First-principles data

## PdCr2Te4 (C2/m, monoclinic), on the lattice of PdTi2Te4
rMS-RPBEl results
total magnetic moment per atom: 0.8 Bohr magnetons per atom

## tin disulfide, two-dimensional crystal
HSE06@PBE results
ionization potential (IP): 7.4 eV

## xenon tetrafluoride (I4/m, tetragonal), at 8 GPa
PBEsol+D3(BJ) results
wavenumber of the lowest-lying optical phonon at the Brillouin zone centre (negative if imaginary): 187.6 cm^-1

## Fe7InN2 (P4/mmm, tetragonal)
DFT-PBEsol results
DOS within ~0.2 eV of E_F: 0.955 states/eV per atom
spin polarization near the Fermi level: -44.68 %
maximum atom-resolved spin moment: 2.815 μB
local orbital moment on the most magnetic species: 0.048 μB